| formula | space group | case | theory | remark | result |
|---|---|---|---|---|---|
| β-Si3N4(0001) with 6.0 NH2 and 6.0 NH per nm² | - | reaction N-H* + Si(nPr)Cl3 → N-Si(nPr)Cl2* + HCl (first ligand exchange), 1.50 nm² cell | RPBE//r2SCAN+rVV10 | r2SCAN+rVV10 missed its lab check on barriers; other bonds change too | reverse reaction barrier, largest minimum-to-saddle-point rise 1.28 eV |
| Si0.5Ge0.5(100)-2×1:H (one per dimer atom) + O (6.5 per nm²) | - | recoil ejection of SiHO2 from the surface, kick along the outward normal to the group SiHO2 as a whole with ligands that it shared with its neighbours, which has 1 Si-O, 1 O-Ge and 1 O-Si bonds to the surface and whose Si lies 1.21 Å below the highest atom, 1.22 nm² cell at 0 K, one trajectory after a recoil of 16.16 eV | r2SCAN molecular dynamics | - | SiHO2 restoring force (t = 7.74 fs) 8.83 eV/Å; SiHO2 restoring force (t = 16.42 fs) 7.01 eV/Å; SiHO2 restoring force (t = 26.92 fs) 3.75 eV/Å; SiHO2 restoring force (t = 38.92 fs) 2.29 eV/Å; SiHO2 restoring force (t = 52.79 fs) 1.69 eV/Å; SiHO2 restoring force (t = 68.34 fs) 1.30 eV/Å |
| monoclinic zirconium oxide | - | interstitial F atom neighboring a Nb-on-Zr substitution, charge -1, spin 1/2, about C1 symmetry, nucleus: Zr with 7 O at 2.05 to 2.30 Å, 3.38 Å from the atom with the most spin | DD-PBE0 on HSE06 geometries | not checked against measurements | C_Q(⁹¹Zr) -34.1 MHz |
| lanthanum-doped o-HfO2 (Pbcn), dopant content 6.25% of cation sites, compensating oxygen-vacancy content 1.56% of oxygen sites | - | epitaxial constraint: polar phase (001), biaxial strain -3%, orientation of lowest energy for this phase, 1 SQS, Hf30La2O63 | HSE06 on r2SCAN+rVV10 geometries | not checked against measurements | HOMO offset relative to the polar Pca2_1 film, with levels aligned at the anions -0.25 eV; ΔE_CBM vs polar Pca21 film (anion alignment) -0.69 eV |
| adsorbate-free Mo(110) | - | C atom (bonded to 3 H and N; one of 8 alike) of intact adsorbed Ti(NMe2)4, adsorption density 0.89 nm⁻² | RPBE ΔSCF on r2SCAN+rVV10 geometries | not checked against measurements; the hole is probably overscreened in this small cell; a charge-transfer final state, so the main line may lie higher | core-level C 1s binding-energy shift (relative to C bonded to 3 H and N in gaseous Ti(NMe2)4, a mean over 8 such atoms, after adding the adsorbate-free surface's work function) -0.12 eV |
| 4H-carborundum | - | K-on-Si substitution, quasicubic silicon position in the 4H lattice, net charge +1, spin magnetic moment 2 μ_B | PBEsol (partly with r2SCAN force constants) + T-matrix | not checked against measurements; the defect's scattering is probably a little low; a charged defect's resonance can depend on the cell's size; leaves out scattering by the defect's spin or reorientation; from a small supercell, whose images affect the defect strongly | lowest frequency of resonant phonon scattering, identified from phase shifts, sharp or broad 3.2 THz |
| H3PO4-promoted aqueous Si–Br hydrolysis in Si(SiH3)3–Br (a model cluster for Si after halogen etching) | - | 3 additional explicit water molecules, 1 M etchant, associative mechanism | PBE0-D3(BJ)/SMD//B3LYP-D4 | this method missed its lab check; another of the molecules may react from a side branch more easily; rough, as its top isn't a saddle | overall free-energy barrier ΔG‡ (25 °C, largest climb from the reactants or any earlier minimum) 36.4 kJ mol⁻¹; base-10 logarithm of the per-bond Eyring rate in s⁻¹ at 25 °C and an etchant concentration of 1 mol L⁻¹ 6.4 |
| BN | F-43m | Zn on B's site, charge +1, spin 1, about C3v symmetry, nucleus: N with 4 B at 1.55 to 1.57 Å, 2.38 Å from the atom with the most spin, mean of 3 alike | r2SCAN on HSE06 geometries | in a test radical the isotropic part was over 25% off the all-electron value | isotropic ¹⁴N hfcc 1.70 MHz; dipolar hyperfine coupling T of ¹⁴N (A∥ = A_iso + 2T) 1.10 MHz |
| adsorbate-free Pt(111) | - | band of the Pt-O stretch of O bonded to Pt and Ru (mixed with the symmetric Pt-O stretch of O bonded to three Pt; 2 modes per cell) at the reacting site after the step RuO4 → RuO3* + O*, cell area 1.1 nm² | r2SCAN+rVV10 | such values missed their lab check in r2SCAN+rVV10; the product may have lower forms | harmonic wave number of the lowest-energy mode in the band 449 1/cm; max. harmonic freq. in the band 454 1/cm |
| bare wurtzite ZnO(10-10) | - | ordered monolayer of the phosphonic acid C12H11O3P (R-PO(OH)2 → RPO3H* + H*, R = biphenyl-4-yl, H* on a surface anion) | BEEF-vdW on rev-vdW-DF2 geometries | not checked against measurements; a small difference, which magnifies errors; at one density or more, protons moved, so the layer isn't quite the equation's product | differential reaction energy per molecule from 2.39 to 2.98 molecules/nm² (negative = favorable) -3.5 eV; differential reaction energy per molecule from 2.98 to 3.98 molecules/nm² (negative = favorable) -2.0 eV |
| pristine TiN(100) | - | C atom (in C9H21O3Ti; bonded to H, O and 2 C; one of 3 alike) of the adsorbed product of the step Ti(OiPr)4 → Ti(OiPr)3* + OiPr*, adsorption density 0.86 nm⁻² | r2SCAN ΔSCF on r2SCAN+rVV10 geometries | not checked against measurements; not fully relaxed in its magnetic state; the product may have lower forms; the hole is probably overscreened in this small cell | core-level C 1s binding-energy shift (relative to C bonded to H, O and 2 C in gaseous Ti(OiPr)4, after adding the adsorbate-free surface's work function) -1.28 eV; final-state (screening) part of the C 1s shift (relative to C bonded to H, O and 2 C in gaseous Ti(OiPr)4, after adding the adsorbate-free surface's work function) -1.89 eV |
| Ru(0001), with a quarter layer of O in hcp hollows (2×2) | - | band of the umbrella of CH3 bonded to N (mixed with the antisymmetric deformation of CH3 bonded to N; 8 modes per cell) at the reacting site after the step Ti(NMe2)4 → Ti(NMe2)3* + NMe2*, cell area 1.0 nm² | r2SCAN+rVV10 | such values missed their lab check in r2SCAN+rVV10; the product may have lower forms | harmonic freq. (intensity-weighted avg.) 1427 1/cm; harmonic vibrational frequency upon H-to-D isotopic substitution 1072 1/cm |
| single N atom on free-standing 1L h-BN with a four-atom vacancy of one B plus its three first neighbours | - | at its landing site | HSE06-D3(BJ) on r2SCAN+rVV10 geometries | bonds of the sheet break open | total magnetic moment 1 μB; computed E_LUMO − E_HOMO at Γ (68 sheet atoms per periodic cell) 2.80 eV |
| CHCHCHC* dissociating to CHCHC* + CH* on Mo/Si-terminated tetragonal MoSi2 (110) | - | - | optB88-vdW//rev-vdW-DF2 | the same calculation in rev-vdW-DF2 missed its lab check | activation energy from the adsorbed reactant 1.41 eV |
| amorphous HfO2 surface at a coverage of 6.7 OH per nm² | - | surface O atom (bonded to 2 H and Hf; donating an H bond to Cl, donating an H bond to O; 2.8 Å below the adsorbate-free surface's top heavy atom) beside reacted WCl6 (split into Cl5W (on Hf and O) and Cl (on Hf)), adsorption density 0.84 nm⁻² | r2SCAN on r2SCAN+rVV10 geometries | one small patch, and a learned potential made the glass; other products may be lower | Bader charge on O in the ground state -1.33 e; Q_Bader of O (final state, incl. core-hole charge) -0.88 e |
| single Ta adatom on Rh(111) with both in-plane lattice constants reduced by 1.5% | - | - | PBEsol | - | shortest distance to an Rh atom at the transition state of the lowest-barrier hop 2.27 Å; elevation above the unadsorbed surface's outermost atom at the activated state of the easiest hop 1.77 Å; Bader charge at the saddle point of the lowest-barrier hop 1.03 e; absolute Hirshfeld spin moment of the adatom at the saddle point of the easiest hop 0.00 μB |